DFT results

Crystal  Symmetry  Case  Method  Remark  Result
IrMn2N  P-6m2  -  DFT-r2SCAN  doubtful: a missing or small moment may come from starting with too little spin, or none  average nearest-neighbor distance 2.113 Å; minimum interatomic distance 1.955 Å
Al6N4AsP  Cm  -  MS2  doubtful: it includes the strain energy of another functional's geometry  excess enthalpy over a mechanical mixture of Cmc21 Al3N2P and Cmc21 Al3N2As 1.814 meV/atom
Zn7S4Te3  R3m  -  optPBE-vdW  -  calculated largest Eg near the Fermi energy 0.205 eV; calculated highest occupied to lowest unoccupied eigenvalue gap 0.205 eV
IrNiScY  F-43m  neutral iridium on the yttrium site, 32 atoms per supercell  DFT-r2SCAN  -  mean radial shift ⟨Δr⟩ of the defect's first neighbours (negative if inward) -0.165 Å; largest displacement magnitude among host-lattice atoms 0.274 Å
In3La3NiPt2  P-62m  -  DFT-PBEsol  -  lowest zone-center optical phonon frequency (negative if imaginary) 72.65 cm-1
HfIr2Mg  P4/mmm  (110) surface, 9.1 Å thick film  DFT-PBEsol  -  surface energy σ 2.16 J/m^2
IrO3Sr2  Immm  (100) surface, 7.3 Å thick film  BEEF-vdW  doubtful: it includes the strain energy of another functional's geometry  surface energy σ 1.16 J/m^2
Bi4Cl3ISe4  Pm  -  DFT-r2SCAN  -  conduction-band effective mass 0.41 m_0